Computed values

| Crystal | Case | Functional | Remark | Core-level Cr 2p3/2 binding energy (from the Fermi level, calibrated to one measured line) [eV] |
|---|---|---|---|---|
| clean NiSi(010) slab (Miller indices referred to the Pnma cell with b shortest) | Cr atom (bonded to 6 C) of intact adsorbed Cr(CO)6, 0.89 nm⁻² coverage | RPBE ΔSCF on r²SCAN+rVV10 geometries | its lab check passed, but had no case like this; the thin slab distorts; the surface is metastable, as it has a lower form; its calibration, in a metal, may not carry over; at best metastable, as a reacted form is lower; less sure for a transition metal in a compound | 574.51 |